Calculated properties

Task: estimate the DFT-PBE result for rhombohedral Lu4AlGa3O12 (R3).
Answer: ΔE_f -2.80 eV atom⁻¹

Task: estimate the DFT (LDA) result for B3PN2 (Cmc21) (remark: doubtful: it includes the strain energy of another functional's geometry).
Answer: ΔE_f -0.80 eV atom⁻¹

Q: What does DFT-PBEsol give for orthorhombic V2RhCoGe2 (Pmn21)?
A: The ΔE_f is -0.39 eV atom⁻¹.

Task: estimate the PET-OMat-S (machine-learned potential) result for a sheet of GeWTe3.
Answer: ΔE_f 0.18 eV atom⁻¹

Task: estimate the DFT-PBE result for In3Ga3SbP5 (P31m) (remark: doubtful: it includes the strain energy of another functional's geometry).
Answer: ΔE_f -0.25 eV atom⁻¹

Task: estimate the vdW-DF-cx result for rhombohedral Ba3Mg2ZnB3O9F3 (R3) (remark: doubtful: it includes the strain energy of another functional's geometry).
Answer: ΔE_f -3.04 eV atom⁻¹

Task: estimate the DFT-PBE result for CoNiGeSi (Pmn21).
Answer: ΔE_f -0.37 eV atom⁻¹

Q: What does DFT-PBEsol give for CoCu (R-3m)?
A: The ΔE_f is 0.14 eV atom⁻¹.